First-principles data

formula  symmetry  method  result
N11Pr3Si6  P4bm  DFT-r2SCAN  average Bader volume of Pr 17.7 Å^3; average Bader volume of Si 3.2 Å^3; average Bader volume of N 16.1 Å^3
MoO12Sr4Ti3  C2/m  r²SCAN+U  average Bader volume of Sr 15.7 Å^3; average Bader volume of Ti 6.7 Å^3; average Bader volume of Mo 9.8 Å^3; average Bader volume of O 12.6 Å^3